DFT results

Calculations on AlLaSiOx glass (Al:La:Si = 45:44:11) with r2SCAN meta-GGA (remark: a learned potential made the glass) yield a theoretical gap with tail states of 4.335 eV.

With HSE06 hybrid DFT, we obtain for Si-Al-Sc-O-N glass (cation ratio Si:Al:Sc = 69:25:6, N/(N+O) = 0.37) (remark: a learned potential made the glass) a theoretical gap with tail states of 4.190 eV.

With r2SCAN meta-GGA, we obtain for Si-Al-Ti-O-N glass (cation ratio Si:Al:Ti = 46:44:10, N/(N+O) = 0.21) (remark: a learned potential made the glass) a theoretical gap with tail states of 2.348 eV.

Calculations on AlSiYOx glass (Al:Si:Y = 52:25:23) with HSE06 hybrid DFT (remark: a learned potential made the glass) yield a theoretical gap with tail states of 5.540 eV.

Calculations on SiAlMgOx glass (Si:Al:Mg = 57:23:20) with HSE06 hybrid DFT (remark: a learned potential made the glass) yield a theoretical gap with tail states of 5.773 eV.

Calculations on AlSiSrOx glass (Al:Si:Sr = 46:32:22) with HSE06 hybrid DFT (remark: a learned potential made the glass) yield a theoretical gap with tail states of 5.387 eV.

With HSE06 hybrid DFT, we obtain for Mg-Si-O-N glass (cation ratio Mg:Si = 64:36, N/(N+O) = 0.08) (remark: a learned potential made the glass) a theoretical gap with tail states of 4.427 eV.

With HSE06 hybrid DFT, we obtain for SiLaOx glass (Si:La = 51:49) (remark: a learned potential made the glass) a theoretical gap with tail states of 5.817 eV.

Calculations on Si-Al-Y-O-N glass (cation ratio Si:Al:Y = 42:35:23, N/(N+O) = 0.11) with HSE06 hybrid DFT (remark: a learned potential made the glass) yield a theoretical gap with tail states of 4.828 eV.

Calculations on SiYOx glass (Si:Y = 73:27) with HSE06 hybrid DFT (remark: a learned potential made the glass) yield a theoretical gap with tail states of 5.723 eV.

With HSE06 hybrid DFT, we obtain for Si-Mg-O-N glass (cation ratio Si:Mg = 64:36, N/(N+O) = 0.12) (remark: a learned potential made the glass) a theoretical gap with tail states of 4.597 eV.

With HSE06 hybrid DFT, we obtain for amorphous Si44Ta40La16 oxynitride with 9% N (remark: a learned potential made the glass) a theoretical gap with tail states of 4.323 eV.

Calculations on SiScLaOx glass (Si:Sc:La = 50:27:23) with HSE06 hybrid DFT (remark: a learned potential made the glass) yield a theoretical gap with tail states of 5.738 eV.

With r2SCAN meta-GGA, we obtain for SiMgOx glass (Si:Mg = 72:28) (remark: a learned potential made the glass) a theoretical gap with tail states of 4.458 eV.

With HSE06 hybrid DFT, we obtain for Si-Al-Ta-O-N glass (cation ratio Si:Al:Ta = 66:26:8, N/(N+O) = 0.35) (remark: a learned potential made the glass) a theoretical gap with tail states of 3.929 eV.

With HSE06 hybrid DFT, we obtain for SiTaMgOx glass (Si:Ta:Mg = 44:29:27) (remark: a learned potential made the glass) a theoretical gap with tail states of 4.868 eV.

With HSE06 hybrid DFT, we obtain for SiLaYOx glass (Si:La:Y = 47:36:17) (remark: a learned potential made the glass) a theoretical gap with tail states of 5.676 eV.

With HSE06 hybrid DFT, we obtain for Al-Si-O-N glass (cation ratio Al:Si = 51:49, N/(N+O) = 0.39) (remark: a learned potential made the glass) a theoretical gap with tail states of 4.245 eV.

With r2SCAN meta-GGA, we obtain for amorphous Mg43Si31Al26 oxide (remark: a learned potential made the glass) a theoretical gap with tail states of 3.883 eV.

With HSE06 hybrid DFT, we obtain for Si-Y-O-N glass (cation ratio Si:Y = 55:45, N/(N+O) = 0.19) (remark: a learned potential made the glass) a theoretical gap with tail states of 4.852 eV.

With HSE06 hybrid DFT, we obtain for Si-Al-Ta-O-N glass (cation ratio Si:Al:Ta = 42:29:29, N/(N+O) = 0.29) (remark: a learned potential made the glass) a theoretical gap with tail states of 3.554 eV.

With HSE06 hybrid DFT, we obtain for Si-Al-Ti-O-N glass (cation ratio Si:Al:Ti = 73:17:10, N/(N+O) = 0.33) (remark: a learned potential made the glass) a theoretical gap with tail states of 3.323 eV.

Calculations on silicon aluminum magnesium oxide glass (Al/(Si+Al+Mg) = 0.1, Mg/(Si+Al+Mg) = 0.05) with HSE06 hybrid DFT (remark: a learned potential made the glass) yield a theoretical gap with tail states of 6.031 eV.

With HSE06 hybrid DFT, we obtain for SiScYOx glass (Si:Sc:Y = 65:28:7) (remark: a learned potential made the glass) a theoretical gap with tail states of 5.818 eV.

With HSE06 hybrid DFT, we obtain for Si-Y-O-N glass (cation ratio Si:Y = 59:41, N/(N+O) = 0.23) (remark: a learned potential made the glass) a theoretical gap with tail states of 4.736 eV.

Calculations on SiAlTiOx glass (Si:Al:Ti = 66:27:7) with HSE06 hybrid DFT (remark: a learned potential made the glass) yield a theoretical gap with tail states of 5.083 eV.

With HSE06 hybrid DFT, we obtain for Si-Al-Ta-O-N glass (cation ratio Si:Al:Ta = 64:21:15, N/(N+O) = 0.38) (remark: a learned potential made the glass) a theoretical gap with tail states of 3.481 eV.

Calculations on Si-Y-La-O-N glass (cation ratio Si:Y:La = 63:24:13, N/(N+O) = 0.38) with r2SCAN meta-GGA (remark: a learned potential made the glass) yield a theoretical gap with tail states of 3.274 eV.

Calculations on Si-Ta-O-N glass (cation ratio Si:Ta = 74:26, N/(N+O) = 0.14) with HSE06 hybrid DFT (remark: a learned potential made the glass) yield a theoretical gap with tail states of 3.767 eV.

Calculations on AlSiYScOx glass (Al:Si:Y:Sc = 75:10:10:5) with HSE06 hybrid DFT (remark: a learned potential made the glass) yield a theoretical gap with tail states of 5.323 eV.

With HSE06 hybrid DFT, we obtain for AlYSiTaOx glass (Al:Y:Si:Ta = 42:36:14:8) (remark: a learned potential made the glass) a theoretical gap with tail states of 5.304 eV.

Calculations on Sr-Si-Sc-O-N glass (cation ratio Sr:Si:Sc = 51:39:10, N/(N+O) = 0.32) with HSE06 hybrid DFT (remark: a learned potential made the glass) yield a theoretical gap with tail states of 3.459 eV.